Calculated properties

GLLB-SC run on orthorhombic Sn3SiO8 in #65, +3% uniaxial strain along [001], other dimensions held finished: reciprocal of the direction-averaged inverse hole effective mass = 2.409 m0
LDA run on rhombohedral GaAl4Sb5 in #160, +1.5% biaxial strain in the (0001) plane finished: reciprocal of the direction-averaged inverse hole effective mass = 0.135 m0, elastic strain energy = 4.848 meV/atom, average of the two in-plane principal stresses (tension taken as positive) = 1.786 GPa